Simulation summary

According to PBEsol on HSE06 geometries, Be on Al's site next to Hf on Al's site in wurtzite AlN [P63mc] (charge -1, spin 1/2, about C1 symmetry, nucleus: Al with 4 N at 1.87 to 1.90 Å, 5.41 Å from the atom with the most spin) (remark: the isotropic part lacks core polarization) has an isotropic ²⁷Al hyperfine coupling a of 27.0 MHz and an axial ²⁷Al hyperfine coupling b (A∥ = a + 2b) of 0.76 MHz. According to r2SCAN on HSE06 geometries, C incorporated on the O sublattice adjacent to Cl incorporated on the O sublattice in alpha-aluminum(III) oxide (charge 0, spin 1/2, about C1 symmetry, nucleus: Al with 5 O at 1.84 to 2.22 Å and 1 C at 1.97 Å, 1.97 Å from the atom with the most spin) (remark: the isotropic part lacks core polarization) has an isotropic ²⁷Al hyperfine coupling a of 24.0 MHz and an axial ²⁷Al hyperfine coupling b (A∥ = a + 2b) of 4.19 MHz.